Calculated properties

delafossite PdCoO2 (space group R-3m), +1.6% biaxial strain in the (10-10) plane, other dimensions held / r²SCAN / lowest zone-center optical phonon frequency (negative if imaginary) 158.0 cm-1
Ga2AlPAs2 (space group I-4m2) / GFN1-xTB (tight binding) / lowest zone-center optical phonon frequency (negative if imaginary) 60.26 cm-1
ordered AlP0.8Sb0.2 (space group I-4) / GGA-PBEsol / lowest zone-center optical phonon frequency (negative if imaginary) 111.3 cm-1 / mean clamped-ion dielectric constant 9.310 / orientation-averaged phonon thermal conductivity at room temperature 24.64 W/(m·K) / lattice thermal conductivity perpendicular to the c axis at room temperature 24.91 W/(m·K) / κ_L along the c axis at room temperature 24.08 W/(m·K) / isotopically pure lattice thermal conductivity κ_pure at room temperature, averaged over x, y and z 24.84 W/(m·K)
Pb4SnSTe4 (space group R-3m), +1% biaxial strain in the (10-10) plane / PET-OMAD-S (machine-learned potential) / lowest zone-center optical phonon frequency (negative if imaginary) 26.31 cm-1
CuLuSe2 (space group P3m1) / HSE06 / lowest zone-center optical phonon frequency (negative if imaginary) 38.47 cm-1
wurtzite BeO (space group P63mc), -1% biaxial strain in the (10-10) plane / GGA-PBEsol / lowest zone-center optical phonon frequency (negative if imaginary) 323.2 cm-1 / mean clamped-ion dielectric constant 3.120 / polarization-averaged long-wavelength refractive index 1.766; vs experiment: unstrained BeO (P63mc): electronic permittivity = 3 (optical dielectric constant); unstrained BeO (hexagonal, P63mc): refractive index = 1.72 (at 589 nm)
ferroelectric LiNbO3, -1% biaxial strain in the (0001) plane / GGA-PBEsol / lowest zone-center optical phonon frequency (negative if imaginary) 153.9 cm-1 / orientation-averaged phonon thermal conductivity at room temperature 4.834 W/(m·K) / lattice thermal conductivity perpendicular to the c axis at room temperature 4.419 W/(m·K) / κ_L along the c axis at room temperature 5.665 W/(m·K) / isotopically pure lattice thermal conductivity κ_pure at room temperature, averaged over x, y and z 4.844 W/(m·K); vs experiment: unstrained LiNbO3 (R3c): thermal conductivity = 4.2 W/(m K) (300 K, may be up to 25% too high), thermal conductivity = 4.5 W/(m K) (single crystal, in the basal plane, 300 K), thermal conductivity = 4.4 W/(m K) (single crystal, along c, 300 K)
Fe2CoGe (space group P4/mmm), -0.5% biaxial strain in the (100) plane / r²SCAN / lowest zone-center optical phonon frequency (negative if imaginary) 164.3 cm-1
Heusler NbCo2Al / BEEF-vdW / lowest zone-center optical phonon frequency (negative if imaginary) 212.6 cm-1
Al4NP2Bi (space group P-4m2) / LDA / lowest zone-center optical phonon frequency (negative if imaginary) 45.19 cm-1
L12 TiAl3 / HSE06 / lowest zone-center optical phonon frequency (negative if imaginary) 268.5 cm-1
V3Au2 (space group I4/mmm) / SevenNet-l3i5 (machine-learned potential) (remark: doubtful: it relaxed to a cell whose proportions differ from the given one's by over 8%) / lowest zone-center optical phonon frequency (negative if imaginary) 69.83 cm-1
ordered Ba0.5Ca0.5Mg (space group P4/mmm), on the lattice of BaSrMg2 / MACE-MPA-0 (machine-learned potential) / lowest zone-center optical phonon frequency (negative if imaginary) 41.45 cm-1
Cs2SrOsO6 (space group Fm-3m) / r2SCAN+D3(BJ) / lowest zone-center optical phonon frequency (negative if imaginary) 88.63 cm-1 / mean clamped-ion dielectric constant 4.159 / polarization-averaged long-wavelength refractive index 2.039 / extraordinary minus ordinary refractive index 0.000
K2NiF4-type Rb2MgF4 / r²SCAN / lowest zone-center optical phonon frequency (negative if imaginary) 83.02 cm-1
Ta2Si (space group I4/mcm), -2.4% biaxial strain in the (110) plane / GGA-PBEsol / lowest zone-center optical phonon frequency (negative if imaginary) 115.7 cm-1
Cs2AgCl7 (space group I4/mmm), +1.6% uniaxial strain along [001] / GGA-PBEsol / lowest zone-center optical phonon frequency (negative if imaginary) 33.96 cm-1
BaIn2O4 (space group Fd-3m), at 3 GPa / r²SCAN / lowest zone-center optical phonon frequency (negative if imaginary) 97.14 cm-1 / mean clamped-ion dielectric constant 3.999 / polarization-averaged long-wavelength refractive index 2.000 / extraordinary minus ordinary refractive index 0.000
Fe2GaGe (space group Fm-3m) / PET-OMat-S (machine-learned potential) / lowest zone-center optical phonon frequency (negative if imaginary) 185.2 cm-1
Hf2PSe2 (space group R-3m) / rVV10 / lowest zone-center optical phonon frequency (negative if imaginary) 69.87 cm-1
PtNiS4 (space group P2/m) / r2SCAN+D3(BJ) / lowest zone-center optical phonon frequency (negative if imaginary) 142.1 cm-1
Fe7Al2 (space group P-3m1), at 3 GPa / r²SCAN / lowest zone-center optical phonon frequency (negative if imaginary) 125.4 cm-1
CsLaSe2O8 (space group P-3m1) / MACE-MPA-0 (machine-learned potential) / lowest zone-center optical phonon frequency (negative if imaginary) 21.27 cm-1
TaMo4N5 (space group Amm2) / MACE-MPA-0 (machine-learned potential) / lowest zone-center optical phonon frequency (negative if imaginary) 132.3 cm-1